Computed values

Compound & Symmetry & Case & Functional & Result \\
\hline
TiZrBa2O6 & No. 225 & neutral Ti_{i}, 30-atom cell & DFT-r2SCAN & largest shift of a host atom 0.915 Å \\
Sc3AsS2 & No. 12 & - & HSE03 & volume 18 Å³/atom \\